Compound & Space group & System & Theory & Remark & ΔE$_{f}$ relative to the most stable B site [eV] \\
\hline
Al & Fm-3m & interstitial B next to a vacancy of Al & RPBE & not checked against measurements & 0.68 \\